{"formula": "ScAlO3 (scandium orthoaluminate)", "sg": "R3c", "case": "(11-20) facet, 10.1 Å thick layer", "xc": "RPBE", "IP [eV]": 6.47}
{"formula": "Si4Sn3Ge", "sg": "Pm", "xc": "PET-MAD-S 1.6 (machine-learned potential)", "enthalpy of formation [eV atom⁻¹]": 0.13}
{"formula": "gallium aluminum nitride (GaAl4N5)", "sg": "R3m", "case": "O_{N} defect (site 1 of 5), 20% O-doped", "xc": "PBEsol", "remark": "doubtful: the moment doesn't fit the electron count, so bands are partly filled on this k-mesh", "calculated largest Eg near the Fermi energy [eV]": 0.323, "calculated gap between the highest occupied and lowest unoccupied levels [eV]": 0.000}
{"formula": "β-Ga2O3", "sg": "C2/m", "case": "(100) surface, 12.1 Å film", "xc": "PBE", "surface energy γ [J/m2]": 0.47}
{"formula": "Bi2InSbTe6", "sg": "Pm", "case": "free-standing 2D crystal, 1L", "xc": "r2SCAN+D3(BJ)", "enthalpy of formation [eV atom⁻¹]": -0.19}
{"formula": "NiO8ICl", "sg": "R3", "case": "free-standing 2D crystal, 1L", "xc": "r2SCAN+rVV10", "largest atomic spin magnetic moment [μ_B]": 1.657}
{"formula": "titanium cobalt nickel silicide (Ti2CoNi3Si6)", "sg": "Amm2", "case": "V_{Ni}× defect (site 1 of 2), relative to the pure elements, supercell of 24 atoms", "xc": "LDA", "remark": "doubtful: it includes the strain energy of another functional's geometry", "formation energy E_f [eV]": 2.33}
{"formula": "rock-salt tin(II) selenide", "sg": "Fm-3m", "case": "(001) facet, 11.9 Å thick layer", "measured": "bulk SnSe (B29, Pnma): band gap = 0.88 eV", "xc": "HSE06", "calculated energy band gap [eV]": 0.68}